Computed values

tetragonal BaInAlTe4 (P4/nbm) was studied in DFT-PBEsol, where its stiffness matrix element C33 equals 52.97 GPa, its stiffness matrix element C44 equals 11.39 GPa, its Poisson's ratio (Voigt–Reuss–Hill average) equals 0.269, its longitudinal sound velocity vl (polycrystalline) equals 2.753 km/s, its vt (polycrystal) equals 1.548 km/s and its Debye temperature ΘD from the average sound velocity equals 155.3 K.